crystal	symmetry	method	volume [A^3/atom]
AsGaIn5N5	P3m1	DFT-PBEsol	16.4
Sc2TaNbGe2	P-4m2	revTPSS	18.7